Calculations on CoNi2Cu(110) (P4/mmm) (3.5 Å thick layer) with r2SCAN yield a specific surface energy of 2.32 J m⁻².

Calculations on the (110) face of tetrataenite (FeNi) (8.7 Å thick layer) with r2SCAN (remark: doubtful: it includes the strain energy of another functional's geometry) yield a specific surface energy of 2.53 J m⁻².